Computed values

Ga2GeO5 (Pnnm) by r²SCAN -> E_form -1.97 eV per atom
Cu8Ti15SiO40 (P1, no. 1) by r²SCAN -> E_form -2.60 eV per atom